Computed values

Formula  Symmetry  Case  Theory  Result
AlIr2Y6  Immm, orthorhombic  spin-unpolarized  r2SCAN meta-GGA  formation energy per atom -0.62 eV per atom
F6Hg2Sn  C2/m, monoclinic  -  r2SCAN meta-GGA  D_calc 6.74 g/cm³; E_hull (compound itself excluded from the hull) -68 meV per atom; cohesive energy 3.18 eV per atom
scandium aluminate (ScAlO3)  R-3, rhombohedral  -  HSE06 hybrid DFT  calculated minimum direct band gap 6.47 eV
ThTi2N4  Pmmn  -  r2SCAN meta-GGA  volume 13.1 Å³ per atom
Rb2Se2Te  Cmc21, orthorhombic  -  r2SCAN+rVV10  D_calc 4.40 g/cm³; E_hull (compound itself excluded from the hull) -57 meV per atom; cohesive energy 2.91 eV per atom
TlNiCl3  Pm-3m  -  PBE0  maximum local magnetic moment 1.67 Bohr magnetons; μ_0M_s 0.00 T; energy gain of the FM state over the most stable alternative spin configuration -129 meV per magnetic atom
I8SeTl10  P1, triclinic  -  DFT (PBE)  D_calc 5.91 g/cm³; E_hull (compound itself excluded from the hull) 30 meV per atom; cohesive energy 2.35 eV per atom
BiInO3  Pnma  -  HSE06 hybrid DFT  calculated E_gap 3.66 eV